Calculated properties

With r2SCAN, we obtain for HfTi₃N₅ (space group Cm) a shear modulus μ of 126 GPa and a tensile modulus of 300 GPa.
With r2SCAN, we obtain for LiAg₂AsTeS₃ (space group Pmn2₁) a shear modulus μ of 12 GPa and a tensile modulus of 32 GPa.
Calculations on LuRuSi3 (space group Cmmm) with r2SCAN yield a shear modulus μ of 69 GPa and a tensile modulus of 168 GPa.
Calculations on β-CdTeO3 (space group Pnma) with r2SCAN yield a shear modulus μ of 26 GPa and a tensile modulus of 68 GPa.
Calculations on Ca₄ZrIr (space group P4/nmm) with PBEsol yield a shear modulus μ of 12 GPa and a tensile modulus of 32 GPa.
With r2SCAN, we obtain for B₄As₃P (space group Pmn2₁) a shear modulus μ of 147 GPa and a tensile modulus of 332 GPa.
Calculations on K4Sr12Sn7Bi12 (space group P-43n) with r²SCAN+rVV10 yield a shear modulus μ of 10 GPa and a tensile modulus of 26 GPa.
With r2SCAN, we obtain for RuPt (space group P4/nmm) a shear modulus μ of 146 GPa and a tensile modulus of 377 GPa.
Calculations on BaGeSi (space group I4₁md) with r2SCAN yield a shear modulus μ of 21 GPa and a tensile modulus of 56 GPa.
With r²SCAN+U, we obtain for MnPtO₄ (space group P2₁2₁2) a shear modulus μ of 117 GPa and a tensile modulus of 299 GPa.
Calculations on TiCuAl₄ (space group I4/mmm) with PBEsol yield a shear modulus μ of 71 GPa and a tensile modulus of 177 GPa.
Calculations on CaV₄O₁₀ (space group Pmm2) with r²SCAN+U yield a shear modulus μ of 36 GPa and a tensile modulus of 90 GPa.
Calculations on BaYCu11O8 (space group P2221) with r²SCAN+U yield a shear modulus μ of 19 GPa and a tensile modulus of 52 GPa.
With r2SCAN, we obtain for dithallium oxide (space group P3̄m1) a shear modulus μ of 10 GPa and a tensile modulus of 26 GPa.
With r2SCAN, we obtain for TaZn₂Al (space group P4/mmm) a shear modulus μ of 95 GPa and a tensile modulus of 234 GPa.
As measured, VB2 (P6/mmm) has a Young's modulus of 510 GPa. Calculations on AlB2-type vanadium diboride with r²SCAN+rVV10 yield a shear modulus μ of 259 GPa and a tensile modulus of 604 GPa.
With r²SCAN+U, we obtain for YWO₄ (space group Cmmm) a shear modulus μ of 82 GPa and a tensile modulus of 216 GPa.
Calculations on RhAsSe (space group Pca21) with r²SCAN+rVV10 yield a shear modulus μ of 93 GPa and a tensile modulus of 231 GPa.
Calculations on LiAg₃Sc₄S₈ (space group R3̄m) with r²SCAN+rVV10 yield a shear modulus μ of 31 GPa and a tensile modulus of 83 GPa.
With r2SCAN, we obtain for Ca₂LaInTe₄ (space group I4/mmm) a shear modulus μ of 21 GPa and a tensile modulus of 53 GPa.
Calculations on V₂GeC MAX phase with r2SCAN yield a shear modulus μ of 108 GPa and a tensile modulus of 273 GPa.
Calculations on lithium zinc chloride (space group Fd3̄m) with r2SCAN yield a shear modulus μ of 18 GPa and a tensile modulus of 45 GPa.
With r2SCAN, we obtain for ternary skutterudite Ge₃Ir₂Se₃ a shear modulus μ of 77 GPa and a tensile modulus of 190 GPa.
With r2SCAN, we obtain for Sc₃Zr₄Tc₁₆Zn (space group P3m1) a shear modulus μ of 40 GPa and a tensile modulus of 112 GPa.